Computed values

r²SCAN+rVV10 predicts that AlSiO3(OH) [P21/c] has a formation energy from the elements of -2.7 eV atom⁻¹.

r²SCAN+rVV10 predicts that actinium mononitride (AcN) [P6_3mc] has a formation energy from the elements of -1.3 eV atom⁻¹.

DFT (r2SCAN) gives Sr3CrN3 [P6_3/m] a formation energy from the elements of -1.0 eV atom⁻¹.

DFT (r2SCAN) gives YMoB4 [Pbam] (NSP calculation) a formation energy from the elements of -0.7 eV atom⁻¹.

DFT (r2SCAN) gives CsLiCl2 [P4/nmm] a formation energy from the elements of -2.2 eV atom⁻¹.

DFT (r2SCAN) gives disodium hexafluoroiridate (Na2IrF6) [P-31m] a formation energy from the elements of -2.3 eV atom⁻¹.

DFT (r2SCAN) predicts that Heusler Co2ZrSn [Fm-3m] has a formation energy from the elements of -0.4 eV atom⁻¹.

DFT (r2SCAN) gives Mg8PdPt2 [C2/m] a formation energy from the elements of -0.6 eV atom⁻¹.

r²SCAN+U gives Mo4O11 [Pmc21] a formation energy from the elements of -1.9 eV atom⁻¹. In experiments on Mo4O11 (mP60, P21/c), the formation enthalpy is -2834 kJ/mol (single crystal, 298.15 K, derived from peritectic phase equilibrium).

hybrid DFT (HSE06) predicts that CaB2C6 [P6/mmm] has a formation energy from the elements of -0.2 eV atom⁻¹.

r²SCAN+rVV10 predicts that ZnGaPS [R3m] has a formation energy from the elements of -0.7 eV atom⁻¹.

DFT (r2SCAN) gives Fe5Ni2 [C2/m] a formation energy from the elements of 0.0 eV atom⁻¹.

DFT (r2SCAN) gives Ba3FeSbO7 [I4mm] a formation energy from the elements of -2.4 eV atom⁻¹.

r²SCAN+rVV10 predicts that TiNb4S8 [P6_3/mmc] has a formation energy from the elements of -1.5 eV atom⁻¹.

DFT (r2SCAN) gives CaSnF6 [Fm-3m] a formation energy from the elements of -3.3 eV atom⁻¹.

r²SCAN+rVV10 predicts that PbTe2 [I4/mcm] has a formation energy from the elements of -0.3 eV atom⁻¹.

r²SCAN+rVV10 gives Sc4SeS3 [R-3m] a formation energy from the elements of -2.1 eV atom⁻¹.

DFT (r2SCAN) predicts that magnesium metaborate (MgB2O4) [I-4] has a formation energy from the elements of -2.7 eV atom⁻¹.

DFT (r2SCAN) gives PdPt3 [I4/mmm] a formation energy from the elements of 0.0 eV atom⁻¹.

DFT (r2SCAN) predicts that Ti2Co [Fd-3m] has a formation energy from the elements of -0.2 eV atom⁻¹.

DFT (r2SCAN) gives beta-VTeO4 a formation energy from the elements of -1.9 eV atom⁻¹.

DFT (r2SCAN) predicts that BaGaF5 [P2_12_12_1] has a formation energy from the elements of -3.5 eV atom⁻¹.

r²SCAN+rVV10 gives NaLiZnTe2 [I-4m2] a formation energy from the elements of -0.8 eV atom⁻¹.

DFT (r2SCAN) predicts that Sc4BiS2 [Cmcm] has a formation energy from the elements of -1.5 eV atom⁻¹.

r²SCAN+U predicts that Li5Ni2CoMn2O10 [P1] has a formation energy from the elements of -1.9 eV atom⁻¹.

hybrid DFT (HSE06) gives MgNi4O8 [R-3m] a formation energy from the elements of -1.2 eV atom⁻¹.

r²SCAN+rVV10 gives Ca2(O2)F2 [P-3m1] a formation energy from the elements of -3.2 eV atom⁻¹.

rev-vdW-DF2 predicts that PtThS2 [P3m1] has a formation energy from the elements of -1.3 eV atom⁻¹.

DFT (r2SCAN) predicts that tristrontium aluminate (Sr3Al2O6) [C2/m] has a formation energy from the elements of -3.0 eV atom⁻¹. When Sr3Al2O6 (Pa-3) is measured, the formation enthalpy is -3544.7 kJ/mol (298 K).

DFT (r2SCAN) gives BaPd5Si2 [Immm] a formation energy from the elements of -0.7 eV atom⁻¹.

DFT (r2SCAN) gives Ag2InBO4 [I-4] a formation energy from the elements of -1.3 eV atom⁻¹.

r²SCAN+rVV10 gives InSiS3 [I4/m] a formation energy from the elements of -0.6 eV atom⁻¹.